SrTiF5 (C2/c), at 3 GPa | PET-OMat-S (machine-learned potential) (remark: without LO-TO splitting) | highest Γ-point phonon frequency: 585 cm⁻¹
rhombohedral intermetallic CuNiSn4 (R-3m) | PET-OMat-S (machine-learned potential) (remark: without LO-TO splitting) | highest Γ-point phonon frequency: 146 cm⁻¹
rhombohedral tin titanium telluride (Sn2TiTe6) (R-3) | optB88-vdW (remark: without LO-TO splitting) | highest Γ-point phonon frequency: 221 cm⁻¹
Cd4SeTe3 (Pmm2) | DFT (PBEsol) (remark: without LO-TO splitting) | highest Γ-point phonon frequency: 175 cm⁻¹
Ti3C2N (P-3m1), +0.8% uniaxial strain along [1-100] | DFT (PBEsol) (remark: without LO-TO splitting) | highest Γ-point phonon frequency: 693 cm⁻¹
orthorhombic intermetallic Co2RhAl3 (Cmmm), cell parameters taken from Ru2RhAl3 | PET-OMat-S (machine-learned potential) (remark: without LO-TO splitting) | highest Γ-point phonon frequency: 310 cm⁻¹
orthorhombic Al2B3As3Sb2 (Imm2), under 4 GPa pressure | MACE-MPA-0 (machine-learned potential) (remark: doubtful: it relaxed to a cell whose proportions differ from the given one's by over 8%; without LO-TO splitting) | highest Γ-point phonon frequency: 491 cm⁻¹
rhombohedral rubidium rhodium sulfide (RbRhS2) (R-3m) | DFT-LDA (remark: without LO-TO splitting) | highest Γ-point phonon frequency: 337 cm⁻¹
tetragonal intermetallic VCrNi8 (P4/m) | DFT (PBEsol) (remark: without LO-TO splitting) | highest Γ-point phonon frequency: 285 cm⁻¹
tetragonal intermetallic MgZr2Rh (P4mm), under 1.5 GPa pressure | MACE-MPA-0 (machine-learned potential) (remark: without LO-TO splitting) | highest Γ-point phonon frequency: 244 cm⁻¹
trigonal Pb2H2O2ClBr (P3m1) | HSE06 hybrid DFT (remark: without LO-TO splitting) | highest Γ-point phonon frequency: 3786 cm⁻¹
monoclinic Ta3Nb3As3Sb2P (C2), (001) in-plane biaxial strain of -2.25%, no out-of-plane cell relaxation | PET-MAD-S 1.6+D3(BJ) (machine-learned potential) (remark: without LO-TO splitting) | highest Γ-point phonon frequency: 365 cm⁻¹
MgPt2In (Pmm2) | HISS (remark: without LO-TO splitting) | highest Γ-point phonon frequency: 247 cm⁻¹
orthorhombic intermetallic Au7Cu (Fmmm) | r2SCAN meta-GGA (remark: without LO-TO splitting) | highest Γ-point phonon frequency: 149 cm⁻¹
orthorhombic rubidium sodium hydride (RbNa2H3) (Immm), uniaxially strained by +1.5% along [001], zero transverse strain | DFT-LDA (remark: without LO-TO splitting) | highest Γ-point phonon frequency: 905 cm⁻¹
Al4PAs2Sb (P-42m), +2.4% uniaxial strain along [110] | DFT (PBEsol) (remark: without LO-TO splitting) | highest Γ-point phonon frequency: 385 cm⁻¹